Calculated properties

DFT-HSE06 predicts that orthorhombic ScRuGa (No. 74) has a calculated bandgap of 0.00 eV.